| formula | space group | theory | result |
|---|---|---|---|
| Ni5 Sn2 Y1 | #71 | DFT-r2SCAN | tin 5p occupation number per atom 3.0; DOS-weighted average of E − E_F over occupied Sn 5p states -3.49 eV |
| Ag1 Au1 Mg2 | #123 | DFT-r2SCAN | average volume of magnesium atoms by Bader partitioning 5.9 Å^3; average volume of silver atoms by Bader partitioning 27.3 Å^3; average volume of gold atoms by Bader partitioning 31.6 Å^3 |